Computed values

Task: estimate the PBEsol+SOC result for tetragonal Ga2ZnCo9 in P4/mmm (at p = 12 GPa).
Answer: net magnetization 1.01 μ_B/atom

Q: What does GGA-PBEsol give for cubic MoK3S4 in I-43m?
A: The net magnetization is 0.09 μ_B/atom.

Q: What does PBEsol+SOC give for tetragonal GaNi2Cr in P4/mmm?
A: The net magnetization is 0.90 μ_B/atom.

Task: estimate the GGA-PBEsol result for orthorhombic Ga2MnSbO8 in Cmmm (at p = 10 GPa).
Answer: net magnetization 0.17 μ_B/atom

Q: What does HISS give for tetragonal IrFeCaGe2 in I-4m2 (under biaxial strain of +1.5% in the (100) plane, other dimensions fixed)?
A: The net magnetization is 0.68 μ_B/atom.

Q: What does optB88-vdW+SOC give for rhombohedral GaFe3Mg2 in R-3m?
A: The net magnetization is 1.02 μ_B/atom.

Task: estimate the HSE result for BaMnOsO6 in P312 (spins up-up-down).
Answer: net magnetization 0.11 μ_B/atom

Task: estimate the GGA-PBEsol result for hexagonal NiFe3 in P63/mmc (at p = 8 GPa).
Answer: net magnetization 0.70 μ_B/atom

Task: estimate the GGA-PBEsol result for orthorhombic Pd3Ni3V2 in Fmmm.
Answer: net magnetization 0.28 μ_B/atom

Q: What does AM05 give for tetragonal Ni6CrSi in P4/mmm?
A: The net magnetization is 0.24 μ_B/atom.

Q: What does GGA-PBEsol give for tetragonal CuNi2Pt4Co in P4mm?
A: The net magnetization is 0.56 μ_B/atom.

Task: estimate the BEEF-vdW result for tetragonal Ni2UB2C in I4/mmm (+0.75% [110] uniaxial strain).
Answer: net magnetization 0.00 μ_B/atom

Q: What does rev-vdW-DF2+SOC give for hexagonal ordered ReSe1.5Te0.5 in P-6m2 (remark: doubtful)?
A: The net magnetization is 0.02 μ_B/atom.

Q: What does HISS give for tetragonal NiY2O4 in I4/mmm (same cell size and shape as La2NiO4)?
A: The net magnetization is 0.00 μ_B/atom.

Task: estimate the r²SCAN result for Co4N in Pm-3m.
Answer: net magnetization 1.35 μ_B/atom

Task: estimate the LDA result for rhombohedral NiScO3 in R3c.
Answer: net magnetization 0.11 μ_B/atom